We ran EAM (force field) on Pd4Ni [I4/mmm] and found that its K0 is 179 GPa.
When Zn₂Au₂Sr [P4/nmm] is calculated with r2SCAN, the calculated density is 9.568 g/cm3, the average nearest-neighbor distance is 2.753 Å, the lattice constant a is 4.528 Å, the unit-cell parameter c is 10.37 Å and the average Zn-site bond length (first coordination sphere) is 2.611 Å.
We ran PBE0 on Mg3Zn2S2Te3 [Imm2] and found that its computed electronic band gap is 3.1 eV.
We ran PET-OMat-S (machine-learned potential) on Re₂W₂S₃Te₅ [P3m1] (remark: doubtful: it includes the strain energy of another functional's geometry) and found that its E_f is -0.1 eV/atom.